Formula & Case & Functional & Remark & Effective energy barrier including the desorption step (largest climb from any state to any later state) [eV] \\
\hline
β-Si3N4(0001) surface with 6.0 NH2/nm² and 6.0 NH/nm² & reaction N-H* + Mo(NtBu)2(NMe2)2 → N-Mo(NtBu)2(NMe2)* + HNMe2 (first ligand exchange), 1.50 nm² cell & RPBE//r2SCAN+rVV10 & r2SCAN+rVV10 missed its lab check on barriers; includes a rearrangement after desorption & 2.63 \\